Within vdW-DF-cx, Si₂SeS₃ in P222₁, no. 17 is found to have an atomic volume of 22.3 A^3/atom.
SrAg₂Si₂ in I4/mmm, no. 139 was studied in r2SCAN meta-GGA, where its net magnetic moment μ equals 0.00 μB/atom.
LiI₂ in P4₂/mnm, no. 136 was studied in r2SCAN+rVV10, where its formation enthalpy equals -0.77 eV atom⁻¹.
Within phonons alone in PBEsol, at 300 K, lutetium monohydride (LuH) in P-3m1, no. 164 is found to have an electron mean free path at 300 K of 10.4 nm.
Within rev-vdW-DF2, Hg2O in P21/m is found to have a ρ of 10.06 g cm⁻³ and an energy above the convex hull of competing phases of 63 meV/atom.
Within HSE06 hybrid DFT, chalcopyrite copper gallium diselenide is found to have a net magnetic moment μ of 0.00 μB/atom.
CdI3 in Pmmn was studied in r2SCAN+D4, where its width of the transparency window above the lowest plasmon equals 1.53 eV, its spectral width of the hyperbolic region equals 1.81 eV, its chroma √(a*² + b*²) equals 56, its CIE L* equals 50, its a* (+ red, − green) equals 47 and its CIE 1976 colour parameter b* equals 30.
KCu4S3 in Cmcm was studied in GGA-PBE, where its smallest principal plasma frequency equals 0.51 eV, its plasma frequency maximized over polarization directions equals 3.27 eV, its rms group velocity of electrons at the Fermi energy equals 3.00 10⁵ m/s, its ρλ product equals 39.3 10⁻¹⁶ Ω m², its best-axis ρλ product equals 14.3 10⁻¹⁶ Ω m² and its resistivity times electron mean free path along the axis where the product is largest equals 453.3 10⁻¹⁶ Ω m².
Within PBEsol, at 300 K with vibrations, CaAlAcO₄ in I4mm, no. 107 is found to have a finite-temperature volume V at 300 K (DFT-PBEsol, vibrations included) of 12.75 A^3/atom.
Ba₂GaAs₂I in P-4m2, no. 115 was studied in r2SCAN meta-GGA, where its ρ equals 5.06 g cm⁻³, its energy above the convex hull of competing phases equals 106 meV/atom and its cohesive energy (E_coh) equals 3.54 eV atom⁻¹.
Within GGA-PBEsol, MgHf₂N₃ in P-3m1, no. 164 is found to have an atomic volume of 11.2 A^3/atom.
Within r2SCAN+rVV10, AgBiI4 in Imma is found to have a lowest Γ-point optical vibrational wavenumber of 22 cm^-1, a top of the phonon spectrum at Γ with the LO–TO correction applied of 145 cm^-1 and a mean polar phonon frequency of 48 cm^-1.